## In3Al2N2P3 (R3m), (11-20) surface, 7.6 Å film
PET-OMat-S (machine-learned potential) results
specific surface energy: 0.71 J/m²

## Ti3Co2Ga3 (#189), (10-10) face, 5.7 Å thin film
PET-OMat-S (machine-learned potential) results
specific surface energy: 2.06 J/m²

## CuIn2Sb2 (#14), (001) face, 8.4 Å thin film
PBEsol results
specific surface energy: 0.47 J/m²

## Sc6Ru5Co (#71), (001) face, 6.7 Å thin film
HSE06 results
remark: doubtful: it includes the strain energy of another functional's geometry
specific surface energy: 2.22 J/m²

## MgTi2Ga2 (#127), (100) face, 6.9 Å thin film
r2SCAN-L results
remark: doubtful: it includes the strain energy of another functional's geometry
specific surface energy: 1.77 J/m²

## V5Cr4Zn (#123), (101) face, 11.4 Å thin film
HSE06 results
remark: doubtful: it includes the strain energy of another functional's geometry
specific surface energy: 3.00 J/m²

## Y4Ir2Pd (#166), (10-11) face, 4.1 Å thin film
PBEsol results
specific surface energy: 1.27 J/m²

## CrRu3 (Imm2), (100) surface, 5.3 Å film
HISS results
remark: doubtful: it includes the strain energy of another functional's geometry
specific surface energy: 3.26 J/m²

## Hf2N (Pnnm), (001) surface, 4.8 Å film
SevenNet-0 (machine-learned potential) results
specific surface energy: 1.84 J/m²

## Y2AuZn (#225), (110) face, 5.0 Å thin film
r²SCAN results
specific surface energy: 1.10 J/m²

## LaAg2Sn2 (#139), (100) face, 9.0 Å thin film
PBEsol results
specific surface energy: 1.12 J/m²

## Zr2GaC (#194), (11-20) face, 8.2 Å thin film
SevenNet-0 (machine-learned potential) results
specific surface energy: 1.72 J/m²

## Hf6AlAs2 (#189), (10-10) face, 6.3 Å thin film
r2SCAN+SOC results
remark: doubtful: it includes the strain energy of another functional's geometry
specific surface energy: 1.81 J/m²

## SrH2PbO2Br2 (#8), (010) face, 4.0 Å thin film
MACE-MPA-0 (machine-learned potential) results
specific surface energy: 0.28 J/m²

## SrAu3 (#166), (11-20) face, 7.0 Å thin film
vdW-DF3-opt1 results
remark: doubtful: it includes the strain energy of another functional's geometry
specific surface energy: 0.89 J/m²

## Mg4AgGa5 (#123), (110) face, 8.4 Å thin film
HSE06 results
remark: doubtful: it includes the strain energy of another functional's geometry
specific surface energy: 0.71 J/m²